First-principles data

HfO2 [Pca21], Lu on Hf's site, net spin 2 μB at charge +1 and 1 μB at charge 0; DD-r²SCAN (remark: the same atoms are lower as another defect; from an extrapolated curve; such barriers missed their lab check, and real ones can be far lower); classical hole capture barrier at charge 0 from the configuration coordinate diagram: 0.02 eV; Marcus activation energy for hole capture by the defect in charge state 0: 0.03 eV